Q: What does BEEF-vdW give for As6 Co6 Mn1 Ti2 (space group R-3) (remark: doubtful: it includes the strain energy of another functional's geometry)?
A: The energy relative to the composition-weighted average of TiCo2As2 and MnCo2As2 in their P-3m1 forms is -0.237 meV/atom.